- clean Cu₂O(111), surface Cu atom (bonded to 2 O; 0.9 Å below the adsorbate-free surface's top heavy atom; one of 2 alike) beside reacted trisilylamine (split into H8NSi3 (on Cu and O) and H (on Cu)), adsorbed at an areal density of 0.81/nm²: r2SCAN+rVV10 (remark: another termination may be more stable; the surface is metastable, as it has a lower form; other products may be lower) shortest Cu–O bond 1.85 angstrom, maximum bond distance r_max(Cu–O) 1.96 angstrom